Calculated properties

Co3Au3Ag2 (Pm), on the lattice of Co3Au3In2 / HSE06 hybrid DFT / net spin moment: 0.0 μ_B/atom
hexagonal Mg5Na (P6/mmm, hexagonal) / HSE06 hybrid DFT (remark: without LO-TO splitting) / highest optical phonon frequency at Γ: 308 1/cm
MnLi3Zn4 (P4/mmm), on the lattice of MnAg3Zn4 / DFT (PBEsol) / mean NN distance: 2.688 Å / mean distance d_avg of the 12 nearest atoms from the Li site: 2.777 Å
tetragonal Al2HgO4 (P-42m, tetragonal) / B3PW91 / calculated band-gap energy: 3.3 eV
tetragonal CoTiHfSi2 (I-4m2, tetragonal) / PBEsol+SOC / electronic DOS in a window of about ±0.2 eV centered on the Fermi energy: 0.977 states/eV per atom / highest spin moment of any atom: 0.570 μB / largest absolute orbital contribution to an atom's magnetic moment: 0.025 μB
trigonal TaHfScO6 (P-31c, trigonal), (0001)-plane biaxial strain: -2.25%, cell clamped out of plane / ωB97X / calculated band-gap energy: 10.4 eV
Al7AsSb6 (I-4m2) / r2SCAN+SOC (remark: doubtful: it includes the strain energy of another functional's geometry) / heat of formation: -0.3 eV per atom
tetragonal ZrAu3NaTe4 (P-42m, tetragonal), -2.4% equibiaxial strain in (100) / PET-MAD-S 1.6 (machine-learned potential) / energy relative to the unstrained structure: 6.349 meV per atom / mean biaxial stress (tension positive): -1.386 GPa
MnNi3Ga2 (P-3m1), spins parallel / DFT (PBEsol) / electronic DOS in a window of about ±0.4 eV centered on the Fermi energy: 0.623 states/eV per atom / spin polarisation in the vicinity of the Fermi level: -23.42 % / highest spin moment of any atom: 3.256 μB
tetragonal HfCdF6 (P4/mmm, tetragonal) / DFT-LDA / atomic volume: 19 Å³ per atom
monoclinic Cu4Ge2TeSSe4 (Cm, monoclinic), (010)-plane biaxial strain: -3%, cell clamped out of plane / PET-OMat-S (machine-learned potential) / energy relative to the unstrained structure: 18.15 meV per atom / mean biaxial stress (tension positive): -4.579 GPa
trigonal Cd2Rb2PAs (P3m1, trigonal) / DFT (PBEsol) / calculated band-gap energy: 0.0 eV
ZrVNbSb (I4/mmm) / SevenNet-l3i5 (machine-learned potential) / atomic volume: 19 Å³ per atom
Bi3InS2Te4 (R3m) / PET-OMat-S+D3(BJ) (machine-learned potential) / atomic volume: 30 Å³ per atom
GdAgOSe (P4/nmm) / PBEsol+SOC / CBM effective mass: 0.19 m₀
InGaZnO4 (R3m), +3% biaxial strain in the (11-20) plane, other dimensions held / DFT (PBEsol) (remark: doubtful) / hole conductivity effective mass (directional harmonic mean): 0.909 m₀